Computed values

We ran OFR2 on Sr<sub>2</sub>Ca<sub>2</sub>Mg<sub>2</sub>P<sub>2</sub>BiSb (space group Cm) and found that its cell volume per atom is 28.2 Å³/atom.
We ran PET-MAD-S 1.6 (machine-learned potential) on Zr<sub>2</sub>GeC (space group R-3m) and found that its lowest ω<sub>opt</sub>(Γ) (< 0 if imaginary) is 138.0 cm^-1.
We ran DFT (LDA) on AlGaTe<sub>3</sub> (space group P2<sub>1</sub>/m) (remark: without LO-TO splitting) and found that its highest phonon wavenumber at q = 0 (without LO–TO splitting) is 298 cm^-1.
When AuCuZn (space group P3m1) is calculated with DFT-PBEsol, the ρ × λ (directional average) is 8.429 10⁻¹⁶ Ω m², the ρ<sub>0λ</sub> within the basal plane is 8.287 10⁻¹⁶ Ω m², the ρλ figure of merit for c-axis transport is 8.727 10⁻¹⁶ Ω m², the VRH Poisson's ratio is 0.378, the polycrystalline P-wave velocity is 3.973 km s⁻¹ and the shear sound speed (polycrystalline) is 1.762 km s⁻¹.
When Ca<sub>5</sub>As<sub>5</sub>P<sub>3</sub> (space group Cm) is calculated with PET-OMAD-S+D3(BJ) (machine-learned potential), the formation enthalpy is -0.91 eV/atom.
When TiCo2ZnGe2 (space group P-3m1) is calculated with DFT-PBEsol, the density of electronic states g(E) within roughly 0.2 eV on either side of the Fermi level is 0.722 states/eV per atom, the G<sub>VRH</sub> is 65.00 GPa, the VRH Young's modulus is 171.5 GPa, the elastic tensor component C<sub>11</sub> is 302.9 GPa, the elastic tensor component C<sub>12</sub> is 131.0 GPa and the elastic tensor component C<sub>13</sub> is 99.48 GPa.
We ran r2SCAN+rVV10 on B3P2N (space group Cmcm) and found that its density is 2.208 g/cm³, its average nearest-neighbour interatomic distance is 1.590 Å, its length of lattice vector a is 8.937 Å, its cell length b is 5.151 Å, its unit-cell parameter c is 7.083 Å and its N–neighbour distance averaged over the 3 closest atoms is 1.455 Å.
We ran hybrid DFT (HSE06) on Ti<sub>2</sub>CuPb (space group P4/mmm) and found that its cell volume per atom is 17.2 Å³/atom.